Computed values

When monoclinic Ba₂SnP₂ (P2₁/c) is calculated with r2SCAN+rVV10, the electron effective mass along [010] is 0.40 m_0, the m_e* along c is 0.59 m_0 and the effective electron mass along a* is 5.8 m_0. We ran r2SCAN on rhombohedral Li₄Sc₃SbS₈ (R3̄m) and found that its m_n* parallel to the (001) plane is 0.74 m_0 and its m_e* along c is 1.1 m_0. We ran r2SCAN+U+rVV10 on rhombohedral K₂LiMoCl₆ (R3̄m) and found that its m_n* parallel to the (001) plane is 1.9 m_0 and its m_e* along c is 5.1 m_0. We ran r2SCAN+rVV10 on orthorhombic Cs₂LiCaCl₅ (Cmc2₁) and found that its electron effective mass along [100] is 0.51 m_0, its m_e* along c is 0.96 m_0 and its electron effective mass along [010] is 29 m_0. When monoclinic CuTaS₃ (P2₁/m) is calculated with r2SCAN+rVV10, the electron effective mass along [010] is 0.31 m_0 and the electron effective mass along [100] is 0.45 m_0. When orthorhombic CeCrS₃ (Pnma) is calculated with r2SCAN, the electron effective mass along [010] is 0.34 m_0, the electron effective mass along [100] is 0.84 m_0 and the m_e* along c is 1.0 m_0. We ran r2SCAN on Sr2NpO4 (Pbam) and found that its m_e* along c is 2.5 m_0, its electron effective mass along [100] is 10 m_0 and its electron effective mass along [010] is 42 m_0. We ran r2SCAN on tetragonal Ba₂CuScO₄ (P4/mmm) and found that its m_n* parallel to the (001) plane is 1.6 m_0 and its m_e* along c is 1.9 m_0. When monoclinic Li₃Y₂ScS₆ (C2/m) is calculated with r2SCAN, the electron effective mass along [010] is 0.50 m_0, the conduction-band effective mass 4° off the bc-plane normal is 0.55 m_0 and the effective mass of electrons at an angle of 4° to the crystallographic c axis is 0.69 m_0. When YInTe2 (Amm2) is calculated with r2SCAN+rVV10, the electron effective mass along [100] is 0.031 m_0, the electron effective mass along [010] is 0.27 m_0 and the m_e* along c is 2.4 m_0. When tetragonal Cd₅Ga₂Se₈ (I4̄m2) is calculated with r2SCAN+rVV10, the m_n* parallel to the (001) plane is 0.13 m_0 and the m_e* along c is 0.15 m_0. When tetragonal FeGa₂S₄ (iron thiogallate) (I4̄) is calculated with r2SCAN, the m_n* parallel to the (001) plane is 8.7 m_0 and the m_e* along c is 2.7 m_0. We ran r2SCAN+U on tetragonal AgCoAsO₄ (I4̄) and found that its m_n* parallel to the (001) plane is 0.38 m_0 and its m_e* along c is 0.37 m_0. When rhombohedral Tl₂MgSnO₆ (R3) is calculated with r2SCAN, the m_n* parallel to the (001) plane is 0.21 m_0 and the m_e* along c is 0.23 m_0. When monoclinic Ba₂MnTaO₆ (C2/c) is calculated with r2SCAN+U, the effective electron mass m*_e (∥ [101̄]) is 0.37 m_0, the effective electron mass m*_e (∥ [101]) is 6.2 m_0 and the electron effective mass along [010] is 6.4 m_0. We ran r2SCAN+rVV10 on tetragonal In₂GeIBrCl₂ (I4mm) and found that its m_n* parallel to the (001) plane is 0.21 m_0 and its m_e* along c is 6.6 m_0.